First-principles data

[r2SCAN+rVV10] K4AgI2Cl (space group R-3m): heat of formation = -1.33 eV per atom
[DFT-PBE] LaMn2Al2B (space group P4/mmm), no spin: atomic volume = 15.7 Å^3/atom
[r2SCAN+U] Co2VO5 (space group C2/c): net spin moment = 0.00 μ_B/atom
[r2SCAN+rVV10] PaO2F (space group R-3m): heat of formation = -3.93 eV per atom